Ge1 Nb4 Te4 (space group Pbam) was studied in r2SCAN+rVV10, where its DOS at EF equals 0.15 per eV per atom.

Within r2SCAN meta-GGA, the erbium iridium boride ErIr3B2 (space group P6/mmm) is found to have a DOS at EF of 0.30 per eV per atom.

Within r2SCAN meta-GGA, the Co-Ni compound CoNi7 (space group P-6m2) is found to have a DOS at EF of 1.56 per eV per atom.

Within r2SCAN meta-GGA, the Y-Au-Zn-Ga compound YAuZnGa2 (space group I-4m2) is found to have a DOS at EF of 0.33 per eV per atom.

the La-Mg-Ru compound LaMg3Ru (space group P2_1/m) was studied in r2SCAN meta-GGA, where its DOS at EF equals 0.57 per eV per atom.

Au4Zn (space group I4/m) was studied in r2SCAN meta-GGA, where its DOS at EF equals 0.27 per eV per atom.

LaCuAsF (space group P4/nmm) was studied in r2SCAN meta-GGA, where its DOS at EF equals 0.035 per eV per atom.

Within r2SCAN meta-GGA, the Y-Sc-Mg-Pt compound YSc2MgPt2 (space group P-3m1) is found to have a DOS at EF of 0.66 per eV per atom.

Within r2SCAN meta-GGA, Cu3Au (space group Pmmn) is found to have a DOS at EF of 0.29 per eV per atom.

Mg4PdAl (space group I422) was studied in r2SCAN meta-GGA, where its DOS at EF equals 0.29 per eV per atom.

Ca2ZnGa3 (space group Cm) was studied in r2SCAN meta-GGA, where its DOS at EF equals 0.31 per eV per atom.

the La-Y-Cu compound La4YCu5 (space group P4/mmm) was studied in r2SCAN meta-GGA, where its DOS at EF equals 0.70 per eV per atom.